First-principles data

ωB97M-V//r²SCAN+rVV10 gives MeSH adsorbed on amorphous SiO2 with 4.1 F per nm² (molecular adsorption, coverage 0.69 nm⁻²) (remark: not checked against measurements; one small patch, and a learned potential made the glass; the surface is metastable, as it has a lower form) an Ead (negative values indicate attraction to the surface) of -0.40 eV.